Q: What does r2SCAN+rVV10 give for the reaction O-H* + O-Zr(NEtMe)3* → (O)2Zr(NEtMe)2* + HNEtMe (later ligand exchange; following O-H* + Zr(NEtMe)4 → O-Zr(NEtMe)3* + HNEtMe; the grafted Zr is bonded to two O of the surface) on monoclinic ZrO₂(1̄11) with a bridging hydroxyl coverage of 4.5 OH/nm² (surface cell area 1.33 nm²) (remark: other bonds change too)?
A: The zero-point correction to ΔE_rxn, to the separated products is 0.00 eV.

Task: estimate the r2SCAN result for trivalent Si center back-bonded to two Si atoms and one O atom near the Si(001)/HfSiO₄ interface (0.6 Å into the Si from interface 2, the lower (001) face of Si against HfSiO4, total charge 0, reaction: Si• + HF → Si-F + H) (remark: one path at one site in one model; the released atom ends up bonded, not free; not checked against measurements).
Answer: initial-state energy relative to the isolated neutral dangling bond and gas-phase HF -0.34 eV, ΔETS vs. DB⁰ + HF(g) 0.83 eV, energy of the final state with respect to the neutral dangling bond plus free HF -1.06 eV and total-energy change from separated reactants to separated products -0.09 eV

Q: What does PBE0-D3(BJ) on r2SCAN+rVV10 geometries give for the reaction Ge-S + HF → Ge-F + H-S of one molecule with one Ge-S bond in amorphous GeS2 (lowest found in a search over such bonds) (remark: the same calculation in r2SCAN+rVV10 missed its lab check on reaction energies; a learned potential made the glass; the attacked bond doesn't fully break)?
A: The net reaction energy E_rxn (reference: molecule in vacuum and empty glass matrix, negative values favorable) is -0.70 eV.

Task: estimate the LAK on r2SCAN geometries result for an O atom (bonded to 1 In and 2 Ga; 3.36 Å from the defect) at interstitial H (charge +1; as a hydroxyl; nearest metals Ga at 2.5 Å, Ga at 2.6 Å, In at 2.7 Å, Ga at 2.7 Å and In at 2.9 Å) in amorphous indium-gallium oxide (1:2 In:Ga) (remark: such values missed their lab check; a learned potential made the glass; includes a lasting rearrangement of the glass).
Answer: ¹⁷O quadrupolar coupling constant C_Q 5.00 MHz

Q: What does r2SCAN give for an additional ruthenium atom in the amorphous La₂Si₂O₇ matrix (in the -1 charge state, mean over the most stable site of each cell) (remark: this method missed its lab check; a learned potential made the glass)?
A: The distance between Ru and the closest atom is 2.08 angstrom.

Q: What does r2SCAN+rVV10 give for the band of the symmetric N-H stretch of weakly hydrogen-bonded NH2 bonded to Si (5 modes per cell) at the reacting site before the step N-H* + Hf(NEtMe)4 → N-Hf(NEtMe)3* + HNEtMe on (0001)-oriented β-Si₃N₄ with 6.0 NH₂ and 6.0 NH surface species per nm² (1.5 nm² supercell)?
A: The mean bond distance of the stretching bonds is 1.011 angstrom, the Cartesian force constant of the bonded pair projected onto the bond axis is 41.8 eV/Å² and the length of the H···N hydrogen bond is 2.24 angstrom.

Task: estimate the r2SCAN+rVV10 result for an orthorhombic (Pca2_1) Hf₀.₅Zr₀.₅O₂(001) ferroelectric capacitor with Ti-terminated TiN(111) electrodes at zero bias (8 cation planes thick, ordered alloy, at -1% biaxial strain, rock-salt TiN strained to fit the film, abrupt single-domain model, polarization counted from cubic fluorite, planes counted from the interface that the polarization points away from) (remark: not checked against measurements).
Answer: layer-averaged cation Bader charge (cation layer 1) 2.22 e, layer-averaged cation Bader charge (cation layer 2) 2.66 e, layer-averaged cation Bader charge (cation layer 3) 2.67 e, layer-averaged cation Bader charge (cation layer 4) 2.67 e, layer-averaged cation Bader charge (cation layer 5) 2.67 e and layer-averaged cation Bader charge (cation layer 6) 2.67 e

Q: What does LAK with a full core hole on r2SCAN geometries give for an O atom (neighbours Ga at 1.82 Å (which has 4 O), Zn at 1.92 Å (4 O), In at 2.05 Å (5 O)) in a-InGaZnO₄ (low density, 4.75 g/cc) (quenched structure 3, no defects, broadening of 1 eV, energy axis shifted so the ZnO peak matches experiment) (remark: such values missed their lab check; a learned potential made the glass)?
A: The onset energy of the oxygen K-edge NEXAFS spectrum at the 0.25 Mb level is 531.90 eV, the O K-edge XAS centroid (528–548 eV) is 538.79 eV, the position of the 1st of 2 absorption peaks at the O K edge is 534.8 eV and the O K-edge absorption peak energy (2nd of 2 peaks) is 545.3 eV.

Task: estimate the scalar-relativistic r2SCAN result for an isolated pair of neutral Li and Ar atoms (lowest electronic state found, positive if the Ar end is positive).
Answer: μ at 0.25 Å separation 2.45 D, μ at 0.3 Å separation 2.04 D, μ at 0.35 Å separation 1.63 D, μ at 0.4 Å separation 1.37 D, μ at 0.45 Å separation 1.32 D and μ at 0.5 Å separation 1.47 D

Q: What does r2SCAN give for a freestanding 0.66-nm-thick (100)-oriented thin film of CoSi [P2₁3] (12-atomic-layer slab, both surfaces Co/Si-terminated and cut 0.87 Å above the next Co/Si layer, ordered H adlayer on the top surface at 5.2 atoms/nm²) (remark: magnetic here, unlike the bulk, perhaps spuriously)?
A: The H height above the topmost atom of the film is 1.10 angstrom, the minimum distance between adsorbed H and its nearest Co neighbor is 1.66 angstrom and the minimum distance between adsorbed H and its nearest Si neighbor is 1.67 angstrom.

Task: estimate the r2SCAN-D4//ωB97X-D3(BJ) result for the gas-phase dissociative ionization e⁻ + SiCpH2 → SiCpH⁺ + H + 2 e⁻ (remark: not checked against measurements).
Answer: 0 K thermochemical threshold energy 9.58 eV

Task: estimate the r2SCAN+rVV10 + transition-state theory with a kT/h prefactor result for an N dangling bond (backed by two Si) near the interface of nitrided SiO2 on Si0.75Ge0.25(110) strained to Si (0.3 Å into the amorphous SiO2 from interface 2, total charge 0, reaction: N• + H2 → N-H + H) (remark: one path at one site in one model; the released atom ends up bonded, not free; the reactants have a lower arrangement; not checked against measurements).
Answer: log10 of the ZPE-corrected forward rate constant in s⁻¹ at 125 °C 6.4 and log10 of the ZPE-corrected forward rate constant in s⁻¹ at 400 °C 9.3

Q: What does r2SCAN ΔSCF on r2SCAN+rVV10 geometries give for a surface Si atom (bonded to Si and 4 Ti, and to Hf of the adsorbate; 0.2 Å below the adsorbate-free surface's top heavy atom; one of 2 alike) beside intact adsorbed HfCl4 on clean (001) face of TiSi₂ in the C54 structure (adsorbed at an areal density of 0.64/nm²) (remark: its lab check passed, but had no case like this; the thin slab distorts; the surface is metastable, as it has a lower form; partly dissociated, with a bond stretched by over 18%)?
A: The EB(Si 2p3/2) (EF = 0, calibrated to one experimental line) is 98.81 eV, the ΔBE(Si 2p3/2) vs. the substrate peak is -0.17 eV, the Si 2p3/2 BE shift from the substrate line (initial-state part only) is -0.14 eV and the screening component of the substrate-referenced silicon 2p3/2 binding-energy shift is -0.03 eV.

Q: What does ωB97M(2)//PBE0-D3(BJ) give for the gas-phase reaction CH3I → CH2I + H?
A: The bond dissociation enthalpy (BDE) at 298 K is 424.1 kJ/mol.

Q: What does optB88-vdW on rev-vdW-DF2 geometries give for an ordered monolayer of C6H6O (R-OH → RO* + H*, R = phenyl, H* on a surface anion) on clean Cu₂O(111) surface (4.84 molecules per square nanometre, with 3 in the computational cell) (remark: this kind of calculation missed its lab check; such changes were mostly too negative; a non-stoichiometric surface may be more stable; not every molecule is bonded to the surface; protons moved, so the layer isn't quite the equation's product; includes a rearrangement of the surface)?
A: The ΔWF upon coating (vacuum-level offset, band bending not included) is -0.37 eV.

Q: What does ωB97M-V//ωB97X-D3(BJ) give for the product complex of the gas-phase abstraction WH2Cp2 + H → WHCp2 + H2 (S = 1/2) (remark: not checked against measurements; strong spin-orbit coupling is left out)?
A: The relative enthalpy at 298 K (vs. separated reactants) is -130.1 kJ/mol.

Task: estimate the scalar-relativistic LDA result for a two-atom system of uncharged Fe and Hg in free space (lowest state found, E(AB) − E(A) − E(B)) (remark: not checked against measurements).
Answer: V(r = 1.4 Å) 30.23 eV, V(r = 1.5 Å) 19.78 eV, V(r = 1.6 Å) 12.69 eV, V(r = 1.8 Å) 4.813 eV, V(r = 2 Å) 1.309 eV and V(r = 2.2 Å) -0.071 eV

Q: What does PBEsol give for perovskite SrTiO3 with 1 Ca for Ti and 1 O vacancy in 4 formula units (lowest arrangement found, stress-free, space group Cm, pseudocubic axes a ≤ b ≤ c) (remark: the same calculation in r2SCAN+rVV10 missed its lab check; the perovskite cell is partly reconstructed; the cell is polar, so this may be a frozen ferroelectric's response; omits the quantum motion that keeps real SrTiO3 non-polar)?
A: The soft TO mode frequency for E ∥ a is 144 cm-1, the polar soft-mode frequency ωSM along b is 123 cm-1, the soft-mode frequency (E ∥ c) is 187 cm-1, the soft-mode fraction of the ionic dielectric constant along a is 0.15, the fractional soft-mode contribution to ε_ion along b is 0.35 and the proportion of the ionic dielectric response along c arising from the soft phonon is 0.13.

Task: estimate the r2SCAN+rVV10 with PBEsol's Born charges and ε∞ result for a superlattice of alternating (110) layers of perovskite SrTiO₃ and BaTiO₃ (2 and 2 cation planes in turn, stress-free, space group Pc, pseudocubic axes a ≤ b, single domain at 0 K and fixed strain) (remark: this method missed its lab check; the cell is polar, so this may be a frozen ferroelectric's response; omits the quantum motion that keeps real SrTiO3 non-polar).
Answer: mean static dielectric constant ε0 110, out-of-plane static relative permittivity 101, static dielectric constant along a 86.1, static dielectric tensor component εbb 86.1 and εc(0) 158

Task: estimate the transition-state theory on optB88-vdW//r2SCAN+rVV10 result for the reaction O-H* + MoO2Cl2 → O-MoO2Cl* + HCl at a full inhibitor layer of butylphosphonic acid (bound by BuPO3H2 + OH* → PC4H10O3* + H2O; 0.7 per nm²) on model SiOCH: methylated a-SiO₂, 2.8 Si-CH₃ nm⁻², 1.4 OH nm⁻² (cell footprint 1.45 nm², gas pressure set to 10 Pa) (remark: not checked against measurements; an unconfirmed saddle; one patch of a glass that a learned potential made; the separated products may be too high; the slab may have a lower form; with estimated vibrations).
Answer: log₁₀ of the net reaction rate per surface site (s⁻¹) at 250 °C, side reactions ignored -6.1, log₁₀ of the net reaction rate per surface site (s⁻¹) at 400 °C, side reactions ignored -4.8 and log₁₀ of the net reaction rate per surface site (s⁻¹) at 550 °C, side reactions ignored -3.9

Q: What does HSE06 (relaxed in HSE06) give for interstitial O in amorphous In-Ga-Zn oxide (In:Ga:Zn = 5:1:6) (at a site where it rests at charge 0 as a peroxide ion, with O bonded to Zn at 2.04 Å, In at 2.22 Å, and O bonded to In at 2.36 Å, In at 2.44 Å, In at 2.47 Å) (remark: a learned potential made the glass; not checked against measurements, and a related check on crystals missed; one site in one model; includes a lasting rearrangement of the glass)?
A: The effective correlation energy U is -0.95 eV.

Task: estimate the r2SCAN+rVV10//rev-vdW-DF2 result for the reaction between surface-bound Ta(NH₂)I₄ and one hydrogen adatom to give Ta(NH₂)I₃ and HI, both adsorbed, on the N-terminated (101̄1) face of epsilon-phase TaN (remark: the same calculation in rev-vdW-DF2 missed its lab check; close to its periodic image, so may depend on the cell's size; the barrier may be far too high, as the path may not begin at the reactant's lowest pose; no saddle, and the path may rise further).
Answer: top of the proposed energy profile, referenced to the individually adsorbed reactants 3.56 eV

Task: estimate the PBE0-D3(BJ)//ωB97X-D3(BJ) result for the gas-phase dissociative ionization e⁻ + SnMe3(OPh) → SnMe3⁺ + OPh + 2 e⁻ (remark: not checked against measurements).
Answer: 0 K thermochemical threshold energy 9.11 eV

Q: What does transition-state theory on PBE0-D3(BJ) give for the gas-phase reaction Mo(NMe2)4 + NH3 → Mo(NH2)(NMe2)3 + HNMe2 (remark: not checked against measurements; the barrier from the reactants' complex may be much higher)?
A: The log10 of the pseudo-first-order rate constant in s⁻¹ at 100 Pa of co-reactant and 200 °C is -4.0, the log10 of the pseudo-first-order rate constant in s⁻¹ at 100 Pa of co-reactant and 300 °C is -2.9 and the log10 of the pseudo-first-order rate constant in s⁻¹ at 100 Pa of co-reactant and 400 °C is -2.1.